Computed values

TiMnN in I-4m2 was studied in MACE-MPA-0 (machine-learned potential), where its ΔH_f equals -0.82 eV per atom.
Within TPSS, orthorhombic tungsten diphosphide (remark: doubtful: it includes the strain energy of another functional's geometry) is found to have a ΔH_f of -0.37 eV per atom.
CoRu in P6_3/mmc was studied in LDA (remark: doubtful: it includes the strain energy of another functional's geometry), where its ΔH_f equals 0.22 eV per atom.
Within PBEsol, Cd5ZnO6 in Amm2 is found to have a ΔH_f of -1.07 eV per atom.
indium(III) nitride (InN) in P-6m2 was studied in LDA, where its ΔH_f equals 0.34 eV per atom. In experiments on InN (P63mc), the formation enthalpy is -4.8 kcal/mol (298 K).
AsSbSe2Te in P2/m was studied in LDA, where its ΔH_f equals -0.12 eV per atom.
Within PBEsol, Ag2CuIn in I-4m2 is found to have a ΔH_f of 0.00 eV per atom.
Within MACE-MPA-0 (machine-learned potential), NbVC2 in R-3m is found to have a ΔH_f of -0.45 eV per atom.
YScInN3 in C2/m was studied in r²SCAN, where its ΔH_f equals -1.36 eV per atom.
GaPO4 in I-4 was studied in PBEsol (remark: doubtful: it includes the strain energy of another functional's geometry), where its ΔH_f equals -2.06 eV per atom. Measurements on GaPO4 (trigonal, P3121) find a formation enthalpy of -1413 kJ/mol.
K2Ge2CS in P3m1 was studied in PBEsol (remark: doubtful: it includes the strain energy of another functional's geometry), where its ΔH_f equals 0.18 eV per atom.
CsRbHfCl6 in F-43m was studied in SevenNet-l3i5 (machine-learned potential), where its ΔH_f equals -2.05 eV per atom.
Within PET-OMAD-S (machine-learned potential), Rb5NaSe3 in P-62m is found to have a ΔH_f of -0.91 eV per atom.
Within PBE, VWMo2S8 in P3m1 (remark: doubtful: it includes the strain energy of another functional's geometry) is found to have a ΔH_f of -0.86 eV per atom.
Within PBEsol, CdZn3SSe3 in R3m is found to have a ΔH_f of -0.65 eV per atom.
Within PET-OMat-S (machine-learned potential), ScCuZn in Cmcm is found to have a ΔH_f of -0.31 eV per atom.
Within PBE, MoB-type tungsten monoboride is found to have a ΔH_f of -0.37 eV per atom. Experiment gives it a formation enthalpy of -63 kJ/mol (α, tetragonal Bg α-MoB-type, 298 K).
Ru3NiRh2Al6 in Cmmm was studied in PBEsol, where its ΔH_f equals -0.82 eV per atom.
Within PBEsol, Y3AlO6 in R3 (remark: doubtful: it includes the strain energy of another functional's geometry) is found to have a ΔH_f of -3.45 eV per atom.
Within PBEsol, MgLu2In in Fm-3m is found to have a ΔH_f of -0.28 eV per atom.
Within PBE, BaSrHf2O6 in P42/mcm is found to have a ΔH_f of -3.32 eV per atom.
Within SevenNet-0 (machine-learned potential), LaAlO3 in P3m1 (remark: doubtful: it relaxed to a cell whose proportions differ from the given one's by over 8%) is found to have a ΔH_f of -2.81 eV per atom. Experimentally, LaAlO3 (perovskite, R-3c) has a formation enthalpy of -1801.6 kJ/mol, or -3.7345 eV/atom (298 K).
Within PBE, HgZn5S4Se2 in Cm is found to have a ΔH_f of -0.66 eV per atom.
NbCoAl2 in I-4m2 was studied in MACE-MPA-0 (machine-learned potential), where its ΔH_f equals -0.24 eV per atom.
YTaSe4 in P-6m2 was studied in rev-vdW-DF2, where its ΔH_f equals -0.90 eV per atom.
PbFe2SnO6 in R3 was studied in PW91 (remark: doubtful: it includes the strain energy of another functional's geometry), where its ΔH_f equals -1.35 eV per atom.
CaAlGaSe4 in I-4 was studied in PET-MAD-S 1.6 (machine-learned potential), where its ΔH_f equals -1.25 eV per atom.
Within PBEsol, CsNaCl2 in Cmcm is found to have a ΔH_f of -1.90 eV per atom.
Sc2H3Br3 in R32 was studied in PBE+D3(BJ), where its ΔH_f equals -1.13 eV per atom.
VFePt3Ni3 in P-4m2 was studied in RPBE (remark: doubtful: it includes the strain energy of another functional's geometry), where its ΔH_f equals -0.29 eV per atom.
half-Heusler HfNiSi was studied in PBE, where its ΔH_f equals -0.79 eV per atom.
ZrGeSi2Se8 in I-4 was studied in PBEsol, where its ΔH_f equals -0.39 eV per atom.